First-principles data

Q: What does PBE0-D3(BJ) give for the gas-phase reaction TaHCl4 → TaCl3 + HCl?
A: The modulus of the imaginary harmonic frequency of the transition structure is 139 cm^-1, the dTS(Ta-H), breaking bond is 2.147 Å, the dTS(Ta-Cl), breaking bond is 3.224 Å and the Cl-H distance of the forming bond at the TS is 1.391 Å.